Calculated properties

formula  symmetry  case  lab value  method  remark  result
SiC (silicon carbide)  Imm2, orthorhombic  at 4 GPa  SiC (cubic, F-43m) at ambient pressure: smallest direct gap = 6.0 eV (300 K)  HSE06  -  computed minimum direct energy gap 2.476 eV
cesium silver sulfide (CsAgS)  P6_3/mmc, hexagonal  on the lattice of RbAgS  -  HSE06  -  computed electronic band gap 1.80 eV
Be2Zn2S3Te  Amm2, orthorhombic  at 4 GPa  -  r²SCAN  -  static dielectric constant 8.5
Cd6SeTe5  P3m1, trigonal  -  -  Stillinger-Weber (force field)  -  cell volume per atom 32.9 Å^3/atom
Cs3RbLi2P2  Pm  +3% uniaxial strain along [100]  -  r²SCAN+D3(BJ)-ATM  -  ε∞ (isotropic average) 5.450; long-wavelength refractive index n∞ averaged over polarisation directions 2.335
molybdenum titanium carbide (MoTi4C5)  I4/m, tetragonal  -  -  GGA-PBEsol  without LO-TO splitting  ω_max(Γ) 673 cm-1
TaAsO5  P4/nmm, tetragonal  -  -  r²SCAN  -  density ρ 6.244 g/cm^3; a-axis length 6.713 Å; unit-cell edge length c 3.965 Å
Ge3Si11  R3m, rhombohedral  -  -  LDA  -  conduction-band effective mass 0.26 mₑ
Ti2ZnGa5  Cmmm  -  -  PET-MAD-S 1.6 (machine-learned potential)  -  lowest optical-branch frequency at the BZ center (negative for an imaginary mode) 53.56 cm-1
β-magnesium silicide  -  +1.5% biaxial strain in the (110) plane  -  HSE06  -  lowest optical-branch frequency at the BZ center (negative for an imaginary mode) 249.7 cm-1
potassium lithium phosphide (KLi2P)  R-3m, rhombohedral  -  -  HSE06  -  computed electronic band gap 1.31 eV
SrPbF6 (strontium hexafluoroplumbate)  Fm-3m, cubic  -  -  GGA-PBEsol  -  conduction-band effective mass 0.91 mₑ
barium palladium tin silicide (BaPdSnSi2)  I4mm, tetragonal  -  -  rev-vdW-DF2  -  E_form -0.43 eV per atom
InAlB2Sb4  Pmm2, orthorhombic  -  -  PET-OMat-S (machine-learned potential)  -  E_form 0.33 eV per atom
RbTlAu2I4  I222  -  -  HSE06  -  computed electronic band gap 3.75 eV
cadmium magnesium zinc telluride (Cd2Mg3ZnTe6)  P1, triclinic  -  -  r²SCAN  -  directionally averaged hole effective mass (harmonic mean) 0.340 mₑ; GH 15.05 GPa; aggregate Young's modulus Y (VRH) 40.13 GPa; highest zone-center phonon frequency of the computed cell 261.8 cm-1; excess enthalpy over a mechanical mixture of Imm2 CdZn2Te3 and Imm2 CdMg2Te3 5.062 meV per atom; isotropic Poisson ratio (VRH) 0.333
C40 tantalum disilicide  P6_422, hexagonal  -  formation enthalpy = -116 kJ/mol (298 K)  GGA-PBEsol  -  E_form -0.58 eV per atom
Sn3Ge3Pb4  R3m, rhombohedral  -  -  PET-OMat-S (machine-learned potential)  -  cell volume per atom 35.3 Å^3/atom
L12 TiPt3  Pm-3m, cubic  -  -  HSE06  doubtful: it includes the strain energy of another functional's geometry  E_form -1.01 eV per atom
InAsO4  C2221  -  -  r²SCAN  -  conduction-band effective mass 0.39 mₑ
sodium mercury telluride (Na2HgTe2)  P2_1/m, monoclinic  -  -  r²SCAN  -  cell volume per atom 28.7 Å^3/atom
scandium yttrium aluminum nitride (ScYAl2N4)  P2/m, monoclinic  -  -  WC  -  computed electronic band gap 0.55 eV
GeSSe  I2_12_12_1, orthorhombic  -  -  mTASK  -  conduction-band effective mass 0.89 mₑ
Rb2LiIrI4Br2  C2/m, monoclinic  -  -  r²SCAN  -  cell volume per atom 35.7 Å^3/atom
black orthorhombic cesium lead triiodide  -  -2.4% uniaxial strain along [100], other dimensions held  -  r²SCAN+rVV10  -  ΔE vs. the undeformed cell 1.835 meV per atom; tension-positive uniaxial stress -0.571 GPa
Ba3GeSn2O9  P-3m1, trigonal  -  -  SevenNet-0 (machine-learned potential)  -  cell volume per atom 13.9 Å^3/atom
SnGe3S2Se2  R3m, rhombohedral  -1.5% biaxial strain in the (0001) plane  -  GGA-PBEsol  -  cell volume per atom 21.4 Å^3/atom
intermetallic Ta3W2Co  P4/mmm, tetragonal  -  -  HSE06  -  E_form 0.02 eV per atom
Zn4S3Te  I-42m  -  -  LDA  -  conduction-band effective mass 0.13 mₑ
SiGe7  R3, rhombohedral  -  -  r²SCAN  without LO-TO splitting  ω_max(Γ) 352 cm-1
barium strontium calcium sulfide (Ba2SrCaS4)  P2/m, monoclinic  +2.25% uniaxial strain along [100], other dimensions held  -  HSE06  -  computed electronic band gap 3.14 eV
VTi3C2N2  P4/mmm, tetragonal  -  -  SevenNet-0 (machine-learned potential)  without LO-TO splitting  ω_max(Γ) 591 cm-1